{"formula": "Au2Cu3Pd3", "sg": "Pmmm, #47", "xc": "r2SCAN", "electric field gradient Vzz at Au [×10²¹ V/m²]": 7.28, "electric field gradient asymmetry η at the gold nucleus": 0.81, "modulus of the gold nuclear quadrupole coupling e²Qq/h [MHz]": 96.3, "highest-frequency Au NQR line [MHz]": 53.2}
{"formula": "BiAuYb", "sg": "P63mc, #186", "xc": "r²SCAN+rVV10", "electric field gradient Vzz at Au [×10²¹ V/m²]": 2.48, "electric field gradient asymmetry η at the gold nucleus": 0.00, "modulus of the gold nuclear quadrupole coupling e²Qq/h [MHz]": 32.9, "highest-frequency Au NQR line [MHz]": 16.4}